At the DFT (LDA) level, Sc3AlPb in Pm-3m, cubic shows a Poisson's ratio (Hill average) of 0.253, a longitudinal speed of sound in a polycrystal of 4.425 km/s, a transverse speed of sound in a polycrystal of 2.545 km/s and an elastic Debye temperature of 288.6 K. According to DFT-r2SCAN, YZr3N4 in Pm-3m, cubic has a Poisson's ratio (Hill average) of 0.222, a longitudinal speed of sound in a polycrystal of 8.131 km/s, a transverse speed of sound in a polycrystal of 4.862 km/s and an elastic Debye temperature of 688.3 K. According to DFT-PBEsol, rock salt RbH has a Poisson's ratio (Hill average) of 0.205, a longitudinal speed of sound in a polycrystal of 2.985 km/s, a transverse speed of sound in a polycrystal of 1.817 km/s and an elastic Debye temperature of 201.7 K. At the DFT-PBEsol level, VIrSi in F-43m shows a Poisson's ratio (Hill average) of 0.333, a longitudinal speed of sound in a polycrystal of 5.817 km/s, a transverse speed of sound in a polycrystal of 2.909 km/s and an elastic Debye temperature of 390.7 K. According to DFT-PBEsol, Zr2AuZn in Pmm2, orthorhombic has a Poisson's ratio (Hill average) of 0.392, a longitudinal speed of sound in a polycrystal of 4.014 km/s, a transverse speed of sound in a polycrystal of 1.692 km/s and an elastic Debye temperature of 215.6 K. According to DFT-PBEsol, CdHe2TiF6 in Fm-3m, cubic has a Poisson's ratio (Hill average) of 0.354, a longitudinal speed of sound in a polycrystal of 5.673 km/s, a transverse speed of sound in a polycrystal of 2.700 km/s and an elastic Debye temperature of 377.9 K. At the DFT-PBEsol level, V6PtNi in Pm-3, cubic shows a Poisson's ratio (Hill average) of 0.298, a longitudinal speed of sound in a polycrystal of 6.409 km/s, a transverse speed of sound in a polycrystal of 3.439 km/s and an elastic Debye temperature of 487.8 K. At the DFT (LDA) level, TaWNbRu in F-43m, cubic shows a Poisson's ratio (Hill average) of 0.305, a longitudinal speed of sound in a polycrystal of 5.415 km/s, a transverse speed of sound in a polycrystal of 2.868 km/s and an elastic Debye temperature of 383.0 K. At the DFT-r2SCAN level, CaH2 in Fm-3m, cubic shows a Poisson's ratio (Hill average) of 0.201, a longitudinal speed of sound in a polycrystal of 7.217 km/s, a transverse speed of sound in a polycrystal of 4.415 km/s and an elastic Debye temperature of 612.9 K. At the PET-OMat-S (machine-learned potential) level, Ni4In5Sn3 in P-43m shows a Poisson's ratio (Hill average) of 0.304, a longitudinal speed of sound in a polycrystal of 3.966 km/s, a transverse speed of sound in a polycrystal of 2.104 km/s and an elastic Debye temperature of 257.3 K. According to DFT-PBEsol, Ir7Ga in Fm-3m, cubic has a Poisson's ratio (Hill average) of 0.274, a longitudinal speed of sound in a polycrystal of 5.342 km/s, a transverse speed of sound in a polycrystal of 2.980 km/s and an elastic Debye temperature of 409.6 K. At the DFT-PBEsol level, InYAuAg in F-43m, cubic shows a Poisson's ratio (Hill average) of 0.371, a longitudinal speed of sound in a polycrystal of 3.617 km/s, a transverse speed of sound in a polycrystal of 1.639 km/s and an elastic Debye temperature of 201.7 K. At the DFT-PBEsol level, W6AlSi in Pm-3, cubic shows a Poisson's ratio (Hill average) of 0.270, a longitudinal speed of sound in a polycrystal of 5.496 km/s, a transverse speed of sound in a polycrystal of 3.084 km/s and an elastic Debye temperature of 414.9 K. At the DFT-PBEsol level, La6LuScO2 in Fm-3m shows a Poisson's ratio (Hill average) of 0.262, a longitudinal speed of sound in a polycrystal of 3.918 km/s, a transverse speed of sound in a polycrystal of 2.226 km/s and an elastic Debye temperature of 249.4 K. At the DFT-PBEsol level, Sr2PtPd in Fm-3m, cubic shows a Poisson's ratio (Hill average) of 0.314, a longitudinal speed of sound in a polycrystal of 3.321 km/s, a transverse speed of sound in a polycrystal of 1.730 km/s and an elastic Debye temperature of 199.9 K. According to DFT-PBEsol, Nb2RuMo in C2/m, monoclinic has a Poisson's ratio (Hill average) of 0.318, a longitudinal speed of sound in a polycrystal of 6.107 km/s, a transverse speed of sound in a polycrystal of 3.155 km/s and an elastic Debye temperature of 418.9 K. At the PET-OMat-S (machine-learned potential) level, ordered Ba2Zn0.5Cd0.5As2 in Cm, monoclinic shows a Poisson's ratio (Hill average) of 0.266, a longitudinal speed of sound in a polycrystal of 3.174 km/s, a transverse speed of sound in a polycrystal of 1.793 km/s and an elastic Debye temperature of 184.7 K. According to DFT (LDA), LiSrIrH6 in F-43m, cubic has a Poisson's ratio (Hill average) of 0.332, a longitudinal speed of sound in a polycrystal of 3.739 km/s, a transverse speed of sound in a polycrystal of 1.874 km/s and an elastic Debye temperature of 288.2 K. At the rVV10 level, CuSiSO2 in Pmc2_1, orthorhombic shows a Poisson's ratio (Hill average) of 0.294. At the DFT (LDA) level, TiRuIrGa in F-43m shows a Poisson's ratio (Hill average) of 0.293, a longitudinal speed of sound in a polycrystal of 5.915 km/s, a transverse speed of sound in a polycrystal of 3.200 km/s and an elastic Debye temperature of 446.2 K. According to rev-vdW-DF2, HfPtS2Se2 in Cm, monoclinic has a Poisson's ratio (Hill average) of 0.287. At the DFT-PBEsol level, ScZnGaAl in Pmmm, orthorhombic shows a Poisson's ratio (Hill average) of 0.198, a longitudinal speed of sound in a polycrystal of 5.885 km/s, a transverse speed of sound in a polycrystal of 3.612 km/s and an elastic Debye temperature of 468.5 K. At the DFT-PBEsol level, LuRu3B in Pm-3m shows a Poisson's ratio (Hill average) of 0.300, a longitudinal speed of sound in a polycrystal of 5.545 km/s, a transverse speed of sound in a polycrystal of 2.964 km/s and an elastic Debye temperature of 408.6 K. According to DFT-r2SCAN, rock salt SrSe has a Poisson's ratio (Hill average) of 0.227, a longitudinal speed of sound in a polycrystal of 4.351 km/s, a transverse speed of sound in a polycrystal of 2.585 km/s and an elastic Debye temperature of 271.5 K.